## Zn2Cd2S3Se (Pm, #6)
DFT (PBEsol) results
mean electron mass: 0.11 m_e

## YLa3O6 (P3m1, #156), ε_[1-100] = -1%, uniaxial
revPBE results
remark: doubtful
mean electron mass: 1.71 m_e

## Sn2SSe3 (P3m1, #156), (0001) in-plane biaxial strain of -2.25%
PBE+D3(BJ) results
mean electron mass: 0.30 m_e

## TaBiBa2O6 (Pmm2, #25)
r²SCAN+rVV10 results
remark: doubtful
mean electron mass: 1.78 m_e

## cubic TaKO3, (111) in-plane biaxial strain of +2.4%
DFT (r2SCAN) results
remark: doubtful: the result may have an error that comes from the set-up or the analysis
mean electron mass: 0.43 m_e
experiment: unstrained TaKO3 (perovskite, Pm-3m): electron mass 0.69 m_e

## B6N5P (R3, #146), (0001) in-plane biaxial strain of -2.4%
DFT (PBEsol) results
mean electron mass: 0.40 m_e

## CdLi2GeSe4 (I-42m, #121)
DFT (PBE) results
mean electron mass: 0.17 m_e

## tetragonal TiPbO3 (P4mm, #99), (110) in-plane biaxial strain of -2.4%
DFT (r2SCAN) results
remark: doubtful
mean electron mass: 0.85 m_e

## GeSi5N8 (Pm, #6), ε_[010] = +3%, uniaxial
DFT (PBE) results
mean electron mass: 0.49 m_e

## PtHfS2Se2, isolated sheet, in-plane strain: +1.6%, biaxial
SCAN results
mean electron mass: 0.38 m_e

## TaInSn2O6 (P4/mmm, #123)
vdW-DF-cx results
mean electron mass: 0.25 m_e

## Tl9Sb2AsS9 (P3m1, #156), (11-20) in-plane biaxial strain of +3%
revPBE results
mean electron mass: 0.69 m_e

## SiGe (P21/m, #11), +2.4% biaxial strain in (001), no Poisson relaxation
DFT (PBE) results
remark: doubtful: the gap is so narrow that the bands may be inverted
mean electron mass: 0.14 m_e

## Ta3CuO8 (Pmmn, #59)
DFT (PBEsol) results
mean electron mass: 1.39 m_e

## Bi2Sb4Se6Te3, isolated sheet, in-plane strain: +1.2%, biaxial
DFT (PBE) results
mean electron mass: 0.10 m_e

## SnZrPb2O6 (Fm-3m, #225)
DFT (PBEsol) results
mean electron mass: 0.28 m_e